{"formula": "V_O + 2F near the interface of a-Al2O3 on bixbyite In2O3(001)", "case": "4.7 Å into the bixbyite In2O3 from interface 1", "xc": "HISS", "remark": "one site in one model; shallow levels aren't counted", "equilibrium charge state at any Fermi energy within the band gap of bixbyite-phase In2O3 [e]": 0.00}